First-principles data

Q: What does DFT-PBEsol give for a film, in (010) orientation, of Hf2IrO8Ti (~10 Å thick ({110} of the parent tetragonal lattice))?
A: The DOS near E_F (about ±0.2 eV) is 0.296 states/eV per atom, the spin polarisation in the vicinity of the Fermi level is -68.64 % and the highest spin moment of any atom is 0.617 μ_B.

Task: estimate the SCAN+rVV10 result for a neutral Te vacancy in In2TeSe (R-3m) (28-atom cell, from the pure elements) (remark: doubtful: it includes the strain energy of another functional's geometry).
Answer: formation energy E_f 1.2 eV

Task: estimate the HISS result for HfN5Ti4 (I4/mmm).
Answer: DOS near E_F (about ±0.4 eV) 0.320 states/eV per atom

Q: What does MVS give for a C2PtU2(110) slab (I4/mmm) (film 4.9 angstroms in thickness)?
A: The DOS near E_F (about ±0.2 eV) is 0.416 states/eV per atom, the spin polarisation in the vicinity of the Fermi level is 77.30 % and the highest spin moment of any atom is 1.982 μ_B.